Computed values

| crystal | case | method | remark | result |
|---|---|---|---|---|
| O_i defect in amorphous In-Ga-Zn oxide, cation ratio In:Ga:Zn = 10:1:1 | at a site where it rests at charge 0 as a peroxide ion, with O bonded to In at 2.13 Å, In at 2.20 Å, and O bonded to In at 2.14 Å, In at 2.29 Å, In at 2.47 Å, Fermi level at the conduction band minimum, against ½O2 | DD-PBE0 | a learned potential made the glass; not checked against measurements, and a related check on crystals missed; one site in one model | E<sub>form</sub>, charge state 0 1.08 eV; E<sub>form</sub>, charge state -2 -1.04 eV |
| a-HfO<sub>2</sub> slab with 6.7 surface OH per nm² | reaction OH* + Hhfac → hfac* + H2O (Hhfac = hexafluoroacetylacetone (enol)), at a gas pressure of 10 Pa, in a 1.19 nm² simulation cell | transition-state theory on ωB97M-V//r2SCAN+rVV10 | not checked against measurements; one patch of a glass that a learned potential made; other bonds change too; with estimated vibrations | Arrhenius activation energy for desorption of the gaseous product at 250 °C 1.75 eV; log10(k<sub>des</sub>/s⁻¹) of the gaseous product at 250 °C -1.7 |
| hexagonal La<sub>2</sub>O<sub>3</sub> | La vacancy (V<sub>La</sub>), total magnetic moment 0 μB for q = -1 and 1 μB for q = -2, metastable configuration at q = -2 | HISS | a lower electronic state was found; one charge is never the lowest (negative U); the carrier changes its orbital on the way; one vibration describes it poorly; such barriers missed their lab check, and real ones can be far lower | non-radiative electron-capture barrier by Marcus theory, starting from charge state -1 0.00 eV |
| amorphous InGaZnO4 of low density (4.75 g/cm³) | O atom (neighbours Zn at 1.87 Å (which has 3 O), Zn at 1.95 Å (4 O), Ga at 2.04 Å (3 O); 2.96 Å from the defect) at an O vacancy (charge 0; the missing O was bonded to 1 In and 2 Ga; nearest metals Ga at 1.5 Å, In at 1.9 Å, Ga at 2.7 Å, Zn at 3.2 Å and Zn at 3.3 Å) | r2SCAN ΔSCF | not checked against measurements; a learned potential made the glass | O 1s core-level binding energy shift relative to the O average in the defect-free film -0.05 eV |
| O_i defect in amorphous In-Ga-Zn oxide, cation ratio In:Ga:Zn = 5:1:6 | charge state -1, O–Zn bond length 2.14 Å, O–In bond lengths 2.16 and 2.17 Å | r²SCAN | a learned potential made the glass | net atomic charge of that O from Bader analysis -0.96 e |
| pristine CoSi<sub>2</sub>(111) terminated by a complete Si–Co–Si triple layer | In atom (in Cl2In; bonded to 2 Cl, and to Co and 2 Si of the surface) of reacted InCl3 (split into Cl2In (on Co and Si) and Cl (on Co and Si)), adsorption density 0.91 nm⁻² | r2SCAN ΔSCF on r2SCAN+rVV10 geometries | not checked against measurements; other products may be lower | indium 3d5/2 core-electron binding energy shift (ΔCEBE) from In bonded to 3 Cl in gaseous InCl<sub>3</sub>, after addition of the work function of the surface without adsorbate -3.40 eV; initial-state In 3d5/2 binding energy shift (vs. In bound to 3 Cl in gaseous InCl<sub>3</sub>, work function of the adsorbate-free surface added) -0.40 eV; screening contribution ΔE<sub>scr</sub> to the In 3d5/2 XPS shift from In with 3 Cl nearest neighbours in InCl<sub>3</sub> vapour, after adding the surface's pre-adsorption work function -3.00 eV |
| gas-phase reaction Li(iPr-amd) → Li + iPr-amd | iPr-amd: N,N'-diisopropylacetamidinato | ωB97M-V//PBE0-D3(BJ) | not checked against measurements | enthalpy of bond dissociation at 298 K 374.9 kJ mol⁻¹; Gibbs free energy change of the reaction at 298 K and 1 bar 336 kJ mol⁻¹; Gibbs free energy change of the reaction at 500 K and 1 bar 309 kJ mol⁻¹; Gibbs free energy change of the reaction at 700 K and 1 bar 283 kJ mol⁻¹ |
| the reaction CH3OH* → CH3O* + H* on Si-terminated TaSi2(10-12) | - | r2SCAN+rVV10//rev-vdW-DF2 | not checked against measurements | Δ<sub>r</sub>E for separately adsorbed species -1.28 eV |